Calculated properties

When InAl2P2As (Imm2) is calculated with PET-OMAD-S (machine-learned potential), the volume is 22.7 Å³ per atom.